Task: estimate the HISS result for MnRuNiGa [F-43m].
Answer: net moment 1.16 μB per atom

Task: estimate the DFT-HSE06 result for neutral C at an interstitial site (C_{i}) in VIrRh2 [P4/mmm] (32-atom cell, from the pure elements) (remark: doubtful: it includes the strain energy of another functional's geometry).
Answer: defect formation energy 1.17 eV

Task: estimate the DFT-PBEsol result for TiMoTaC3 [C2/m].
Answer: volume 10.3 Å³ per atom

Task: estimate the DFT-PBEsol result for CaMg4Pd2 (001) [P42/mnm] (6.6 Å film) (remark: doubtful).
Answer: density of states within about 0.2 eV of the Fermi level 0.540 states/eV per atom

Q: What does DFT-PBEsol give for the (010) surface of Ru5Pt2 [Immm] (9.5 Å film)?
A: The density of states within about 0.2 eV of the Fermi level is 1.269 states/eV per atom.

Q: What does DFT-PBEsol give for a neutral Ag-on-In antisite (4-fold site) in Sr2Ag4In3Al [P-4m2] (30-atom cell)?
A: The density of states within about 0.4 eV of the Fermi level is 0.493 states/eV per atom.

Q: What does DFT-HSE06 give for MnPdTe4 [P2/m]?
A: The largest spin moment on one atom is 3.786 μB.

Q: What does DFT-PBEsol give for AlGaSeSTe [Cc]?
A: The mean electron mass is 0.36 electron masses.

Task: estimate the DFT-PBEsol result for Ca3WN3 (0001) [P63/m] (10.0 Å film) (remark: doubtful: the reference from which the result counts may be unsound).
Answer: surface energy 0.69 J/m²

Q: What does DFT-PBEsol give for neutral B at an interstitial site (B_{i}) in ScHf6N8 [Fm-3m] (60-atom cell, from the pure elements) (remark: doubtful)?
A: The defect formation energy is 0.51 eV.

Q: What does DFT-PBEsol give for LaYLu4N6 [C2]?
A: The highest zone-centre vibration of the computed cell is 572.9 cm⁻¹.

Q: What does HSE06+D3 give for Bi2SSeTe [Pm]?
A: The mean distance from Bi to its 6 nearest neighbours is 2.965 Å.